Calculated properties

| formula | space group | case | method | remark | result | lab value |
|---|---|---|---|---|---|---|
| Mg2Cd2Zn3O7 | R3m | -2.4% biaxial strain in the (0001) plane | BLYP+D3 | - | volume per atom 13.4 Å³ per atom | - |
| PbSrSn2O6 | Fm-3m | - | HSE06@PBE | - | theoretical direct gap Eg,dir 2.755 eV | - |
| HfTaTe4 | - | 2D sheet | vdW-DF2 | - | DOS within ~0.2 eV of EF 0.518 states/eV per atom | - |
| orthorhombic InNbO4 | Cmmm, no. 65 | under biaxial strain of +2% in the (001) plane | CHGNet 0.3.0 (machine-learned potential) | - | strain energy 7.375 meV atom⁻¹; avg. in-plane stress (+ = tension) 4.394 GPa | - |
| tetragonal FeCoNi | I4mm, no. 107 | - | r2SCAN meta-GGA | - | DOS within ~0.2 eV of EF 0.822 states/eV per atom; average electron speed at the Fermi level 3.218 10⁵ m/s; spin polarization near EF -64.93 %; maximum local spin moment 2.819 Bohr magnetons | - |
| rhombohedral Mg4CdTe5 | R3m, no. 160 | - | r2SCAN meta-GGA | - | formation energy per atom -0.96 eV per atom | - |
| fluorite TiO2 | Fm-3m | - | GGA-PBEsol | - | harmonic average of the effective mass of holes over crystal directions 0.578 m0 | TiO2 (anatase, I41/amd): hole mass 0.8 m_e |
| trigonal PbSnBi2 | P3m1, no. 156 | under biaxial strain of +1.5% in the (0001) plane | DFT-LDA | doubtful | average electron speed at the Fermi level 5.410 10⁵ m/s | - |